A pair made of calcium at the gallium position and silicon at the gallium position in beta-gallium oxide (charge +1, spin 1/2, on the Ga site with 4 O at a mean 1.84 Å and the Ga site with 6 O at a mean 2.00 Å, about C1 symmetry, nucleus: O with 3 Ga at 1.84 to 1.96 Å, 2.84 Å from the atom with the most spin) was studied in DFT-HSE06, where its ¹⁷O principal hyperfine coupling constant (smallest in magnitude) equals -1.16 MHz, its ¹⁷O principal hyperfine coupling constant (middle by magnitude) equals -1.38 MHz, its oxygen-17 hyperfine interaction tensor eigenvalue farthest from zero equals -25.3 MHz and its core spin-polarisation contribution to A_iso(¹⁷O) equals 6.55 MHz. The etch step (*N)3SiF + HCl(g) → (*N)2SiClF + *NH (HCl breaking the Si-N back bond) on amorphous Si3N4 with 4.3 NH2 and 4.3 NH per nm² (at the Si that starts bonded to F at 1.60, N at 1.73, N at 1.76 and N at 1.78 Å, whose 1.73 Å bond breaks, 1.16 nm² cell) was studied in rev-vdW-DF2//r²SCAN+rVV10 (remark: not checked against measurements; one patch of a glass that a learned potential made; one site of one small amorphous model; the surface is metastable, as it has a lower form), where its reaction energy ΔE at the best site identified (product minus isolated reactants) equals -1.26 eV. the reaction Si2H6* → 2 SiH3* on Si-terminated IrSi(011) (axes b < a < c) precovered with 7.6 Si per nm² (slab area 1.57 × 10⁻¹⁴ cm² per cell) was studied in RPBE//rev-vdW-DF2 (remark: the reactant is unbound in this method, so this means little), where its activation barrier relative to the adsorbed reactant equals 0.74 eV. Tantalum at the aluminum position in sapphire (alumina) (charge +1, spin 1/2, about C1 symmetry, nucleus: O with 3 Al at 1.86 to 2.04 Å and 1 Ta at 2.09 Å, 2.09 Å from the atom with the most spin) was studied in DD-PBE0 on HSE06 geometries, where its ¹⁷O isotropic hyperfine coupling constant equals -4.50 MHz, its anisotropic part b of the ¹⁷O hyperfine interaction (A∥ = a_iso + 2b) equals -4.88 MHz, its nuclear quadrupole coupling constant of ¹⁷O equals 2.78 MHz and its local spin population from Voronoi analysis equals 0.044 electrons.